Computed values

Crystal	Symmetry	System	Functional	Remark	Result
hydroxylated α-Al2O3(0001), with 15.3 bridging OH per nm²	-	reaction O-AlMe(OiPr)* + H2O2 → O-Al(OMe)(OiPr)* + H2O (oxidant's insertion; following O-H* + AlMe2(OiPr) → O-AlMe(OiPr)* + CH4; the grafted Al is bonded to one O and one OH of the surface), 1.37 nm² cell	RPBE//r2SCAN+rVV10	not checked against measurements	adsorption energy before reaction, E(adsorbed) − E(separated) -0.36 eV; E_rxn (separated products vs. separated reactants) -3.53 eV; reaction energy from separated reactants to adsorbed products, before desorption -3.77 eV; desorption energy of the gaseous product 0.24 eV
O vacancy with added H near the Al2O3/GaN(0001) interface	-	4.8 Å into amorphous Al2O3 from interface 1 (Ga face, (0001), of GaN)	DFT-HSE06	one site in one model; a metastable level; includes a wider rearrangement of the stack; this method missed its lab check	(0/-1) charge transition level above the VBM of GaN 3.02 eV
rhombohedral barium titanate	-	beryllium substitutional on titanium (Be_Ti)	DD-RSH-CAM	-	(2+/1+) level relative to the valence band maximum 1.51 eV; (2+/1+) level's depth below the conduction band minimum 3.68 eV
gaseous AlCl(NMe3)	-	name: chloro(trimethylamine)aluminium	binary-encounter-Bethe (BEB) theory on G0W0 levels//ωB97X-D3(BJ)	this method missed its lab check	maximum total EI cross section 18.8 Å²
gaseous Bi(OMe)2	-	name: dimethoxobismuth	binary-encounter-Bethe (BEB) theory on G0W0 levels//ωB97X-D3(BJ)	this method missed its lab check	maximum total EI cross section 14.7 Å²
amorphous In-Zn oxide (In:Zn = 5:1)	-	O atom (bonded to 1 In and 3 Zn at 1.94 to 2.10 Å), defect-free, quenched sample 6	HSE06 on r2SCAN geometries	such values missed their lab check; a learned potential made the glass	C_Q(¹⁷O) 1.51 MHz
near-interface W vacancy in the amorphous Al2O3/monolayer WSe2 stack	-	in monolayer WSe2, 3.2 Å from interface 2, coordinated by 6 Se	HSE06+D3(BJ)	one site in one model; a metastable level; the carrier is trapped on other atoms nearby; this method missed its lab check	optical (-1 → -2) transition level above the monolayer WSe2 VBM 1.28 eV; Franck-Condon relaxation energy in charge state -2 after the vertical transition from -1 0.25 eV; optical (-2 → -1) transition level above the monolayer WSe2 VBM 0.85 eV; Franck-Condon relaxation energy in charge state -1 after the vertical transition from -2 0.18 eV; ΔQ (-1/-2) 2.7 amu^½ Å
low-density a-InGaZnO4 model with ρ = 5.24 g·cm⁻³	-	O atom (bonded to 2 In and 1 Zn; 2.08 Å from the defect) at an O vacancy with one H 3.7 Å away (charge -1; as H on metal; the missing O was bonded to 1 In and 2 Zn; the metals nearest to the vacant site are In at 1.7 Å, Zn at 1.8 Å, Zn at 1.9 Å, Zn at 2.5 Å and Zn at 3.2 Å)	DFT-r2SCAN	such values missed their lab check; a learned potential made the glass; metals trap two of the electrons, and in HSE06 such forms are almost never as stable as charge +1	C_Q(¹⁷O) 2.96 MHz; quadrupole asymmetry parameter η 0.71
gallium nitride	-	defect pair of a zinc substitutional on gallium and a nitrogen monovacancy (Zn_Ga–V_N), M_tot = 0 μ_B at q = +2, M_tot = 1 μ_B at q = +1	HISS	one charge is never the lowest (negative U); this method missed its lab check	(2+/1+) level relative to the valence band maximum 1.43 eV; (2+/1+) level's depth below the conduction band minimum 2.62 eV
surface-fluorinated monoclinic HfO2(-111) (F coverage: 18.3 atoms/nm²)	-	ligand transfer F* + AlCl2(CH3) → Cl* + AlFCl(CH3), which hands Cl to a top Hf atom (originally bonded to 5 F and 3 O), surface unit cell of 1.31 nm²	ωB97M-V//r2SCAN+rVV10	not checked against measurements; the starting site has a lower form; the surface is metastable, as it has a lower form	relative energy of the most stable bound configuration found, referenced to the separated reactants -1.71 eV
perovskite-phase BaZrO3 with 1 indium and 1 niobium co-substituted for zirconium in every 8 formula units	-	stress-free P-1 cell, most stable atomic arrangement found	r2SCAN+rVV10	not checked against measurements; its symmetry isn't settled	effective number of neighbours coordinating zirconium 6; greatest distance of any Zr atom from its ideal site 0.00 Å; average bond length d_av of Nb 2.001 Å; smallest nearest-neighbor distance around Nb 1.960 Å; effective number of neighbours coordinating niobium 6; greatest distance of any Nb atom from its ideal site 0.00 Å
substitutional indium (In_Hf) near the interface in an amorphous HfO2-on-InGa3Zn2O8 stack, both layers amorphous	-	5.7 Å from interface 2 in a-HfO2, coordinated by 7 O	DFT-HSE06	one site in one model; includes a wider rearrangement of the stack; involves a charge at which the stack's own anions bond to each other; not converged with the cell's size; this method missed its lab check	E_t − E_v (+1/-1), a-InGa3Zn2O8 1.01 eV; depth of the (+1/-1) defect level below the conduction band edge of amorphous InGa3Zn2O8 1.85 eV; E_t − E_v (+1/-1), a-HfO2 0.90 eV; depth of the (+1/-1) defect level below the conduction band edge of amorphous HfO2 4.65 eV
ordered Hf0.5Zr0.5O2	Pc, #7	oxygen divacancy (V_O–V_O), O site with Hf×2, Zr×1 at ⟨d⟩ = 2.11 Å plus O site with Hf×2, Zr×2 at ⟨d⟩ = 2.19 Å, spin moment 1 μB at q = +3, 0 μB at q = +2, metastable configuration for q = +3	DFT-HSE06	one charge is never the lowest (negative U); the pair isn't bound at some charges; the host also self-traps holes; such energies were too low in their lab check	photon energy of vertical emission on hole capture at charge +2, if radiative 2.55 eV; Franck-Condon photoionization energy for hole release from charge +3 4.52 eV
H-covered Ge(111) with one adatom bound to each topmost Ge	-	etch step (*Ge)SiHF2 → *GeF + SiHF(g) (SiHF leaving), 1.25 nm² supercell	RPBE//r2SCAN+rVV10	r2SCAN+rVV10 missed its lab check on desorption	reaction energy to separated products 2.92 eV
the gas-phase ligand exchange HfF4 + BCl3 → HfClF3 + BCl2F	-	-	PW6B95-D3(BJ)//ωB97X-D3(BJ)	not checked against measurements	heat of reaction ΔH at 298 K -40.5 kJ mol⁻¹
ditungsten carbide	P-31m, #162	iron substitutional on carbon (Fe_C), most stable of the symmetry-inequivalent sites	optB86b-vdW on r2SCAN geometries	not checked against measurements	defect formation energy of dissolved Fe, carbon chemical potential from diamond, Fe from its bulk 3.34 eV
rock-salt lead sulfide	-	antimony substitutional on lead (Sb_Pb)	DD-RSH-CAM	-	shortest Sb–S separation, defect charge +1 2.52 Å; Sb dopant offset from the lattice site at q = +1 0.28 Å
alpha-quartz germanium dioxide	P3121, #152	defect pair of an aluminum substitutional on germanium and a nitrogen substitutional on oxygen (Al_Ge–N_O), charge 0, spin 1, about C1 symmetry, nucleus: Al with 3 O at 1.70 to 1.71 Å and 1 N at 1.97 Å, part of the defect, 1.97 Å from the atom with the most spin	DFT-HSE06	the isotropic part lacks core polarization	aluminum-27 A-tensor principal value closest to zero -10.7 MHz; intermediate-magnitude principal value of the ²⁷Al hyperfine tensor -14.5 MHz; largest-magnitude principal value of the ²⁷Al hyperfine tensor -14.7 MHz
amorphous In-Ga-Zn oxide (In:Ga:Zn = 1:2:1)	-	Ga atom (bonded to 4 O; 3.26 Å from the defect) at an O vacancy (charge 0; the missing O was bonded to 1 In, 1 Ga and 1 Zn; nearest metals Ga at 1.6 Å, Zn at 1.8 Å, In at 2.5 Å, Zn at 3.2 Å and Ga at 3.3 Å)	DFT-r2SCAN	such values missed their lab check; a learned potential made the glass	⁷¹Ga quadrupole coupling constant (C_Q) -8.6 MHz; quadrupole asymmetry parameter η 0.70
α-cristobalite SiO2(101) with 4.9 single silanols per nm²	-	C atom (in C10H31N5Ta; bonded to 3 H and N; one of 10 alike) of reacted Ta(NMe2)5 (turned into C10H31N5Ta (with H from the slab, on O)), coverage 0.61 per nm²	PBEsol ΔSCF on r2SCAN+rVV10 geometries	not checked against measurements; other products may be lower	ΔBE(C 1s) referenced to C with 3 H neighbors and one N neighbor in gaseous Ta(NMe2)5 0.18 eV
oxygen vacancy (V_O) in amorphous indium gallium oxide with In:Ga = 1:2	-	mean value over the sites	HSE06 (relaxed in HSE06)	a learned potential made the glass; not checked against measurements; the RPA puts such levels lower in energy; some of its traps are shallow in r2SCAN, and may ionise in a larger cell	(2+/0) level's depth below the conduction band minimum 0.02 eV; depth of the ε(+2/0) transition level below the CBM, after any downhill hop at each charge -0.12 eV
gas-phase ion-pair formation e⁻ + Htriaz → CH3CHNNNHCH(CH3)2⁺ + CH3⁻ + e⁻	-	parent molecule: 1,3-diisopropyltriazene	CCSD(T)//ωB97X-D3(BJ)	not checked against measurements	thermodynamic energy threshold E_thr at 0 K 9.16 eV
HCOOH on fluorinated anatase TiO2(101) (5.2 terminal and 5.2 bridging F per nm²)	-	molecularly adsorbed at 0.86 per nm²	RPBE-D3//r2SCAN+rVV10	not checked against measurements	energy of adsorption, negative when adsorption is favorable -0.13 eV
zircon (ZrSiO4)	-	manganese substitutional on silicon (Mn_Si)	DD-RSH-CAM	less sure for a partly filled d or f shell; this method missed its lab check	(1+/0) level relative to the valence band maximum 1.76 eV; (1+/0) level's depth below the conduction band minimum 6.23 eV; (0/1-) level relative to the valence band maximum 3.00 eV; (0/1-) level's depth below the conduction band minimum 5.00 eV; (1-/2-) level relative to the valence band maximum 4.70 eV; (1-/2-) level's depth below the conduction band minimum 3.30 eV
gaseous SiF2(NiPr2)	-	name: (diisopropylamido)difluorosilicon	G0W0@ωB97X-D3(BJ)//ωB97X-D3(BJ)	not checked against measurements	vertical ionization energy from occupied level 25 (counted from the HOMO, degenerate levels as one) 20.3 eV; vertical ionization energy from occupied level 26 (counted from the HOMO, degenerate levels as one) 22.6 eV; vertical ionization energy from occupied level 27 (counted from the HOMO, degenerate levels as one) 23.7 eV; vertical ionization energy from occupied level 28 (counted from the HOMO, degenerate levels as one) 25.3 eV; vertical ionization energy from occupied level 29 (counted from the HOMO, degenerate levels as one) 28.2 eV; vertical ionization energy from occupied level 30 (counted from the HOMO, degenerate levels as one) 36.9 eV
MoOCl4* + SiI3* -> MoOCl3* + SiClI3* on Si-terminated Mo5Si3 (110)	-	-	RPBE//rev-vdW-DF2	this method puts whole depositions too far uphill; a bond is so stretched that an adsorbate may be little more than its pieces	reaction energy relative to isolated adsorbed species, without coadsorbate interactions -1.11 eV
platinum dialuminide	Fm-3m, #225	vacancy-assisted titanium migration, Al-site species + V_Al pair, chemical-potential range cut off by elemental precipitation or spontaneous vacancies, stability against other compounds not imposed	DFT-r2SCAN	this method missed its lab check; diffusion in real samples may be far faster	activation energy of diffusion with equilibrium vacancies, Pt-rich 2.07 eV; activation energy of diffusion with equilibrium vacancies, Al-rich 3.52 eV
ruthenium	P63/mmc, #194	unsupported (10-10) film with a thickness of 1.17 nm, made, atomic layers: 10, termination: Ru on both faces, cut 0.78 Å above the adjacent layer, top-face adsorbate: ordered Cl, 8.7 at./nm²	DFT-r2SCAN	magnetic here, unlike the bulk, perhaps spuriously	perpendicular offset Δz of Cl above the highest-lying atom of the film 1.93 Å; smallest Cl adatom–Ru nearest-neighbour separation 2.36 Å
AlI3* + NiCl2* -> AlClI3* + NiCl* on Al-terminated Ni2Al3 (10-11)	-	-	harmonic transition-state theory on r2SCAN+rVV10//rev-vdW-DF2	the same calculation in rev-vdW-DF2 missed its lab check on barriers; further bonds break past the saddle	lg(k_f/s⁻¹) at 200 °C, site-normalised, unit coverages -1.2; lg(k_f/s⁻¹) at 300 °C, site-normalised, unit coverages 1.2; lg(k_f/s⁻¹) at 400 °C, site-normalised, unit coverages 2.9
(110) surface of AlAs, otherwise clean	-	reaction SH* → S* + H* (decomposition of an adsorbed fragment; the group's H moves to a surface As atom that is three or more bonds from its site, and its S atom bonds to a surface Al atom that is two bonds from its site) at two bonded surface atoms (Al-SH and As-H), 1.36 nm² surface cell	HSE06-D3(BJ)//r2SCAN+rVV10	not checked against measurements	reaction energy (to the product, at the best site found) 0.55 eV
rhombohedral perovskite lanthanum aluminate	-	tantalum substitutional on lanthanum (Ta_La)	DFT-r2SCAN	-	QTAIM charge of the Ta atom with the defect in the +2 charge state 2.99 e; QTAIM charge of the Ta atom with the defect in the +1 charge state 2.52 e; QTAIM charge of the Ta atom with the defect in the 0 charge state 2.07 e; QTAIM charge of the Ta atom with the defect in the -1 charge state 1.76 e
wet-etch step in which HF in water breaks the Ge-F bond of Ge(OH)3-F	-	3 extra explicit H2O, [etchant] = 1 M, associative pathway	DLPNO-CCSD(T)/CBS//B3LYP-D4 plus ωB97M-V/SMD solvation	this method missed its lab check	largest free energy barrier at 25 °C measured from the reactants or any preceding minimum 36.1 kJ mol⁻¹; log10(k_Eyring/s⁻¹) per bond at 25 °C with 1 mol/L etchant 6.5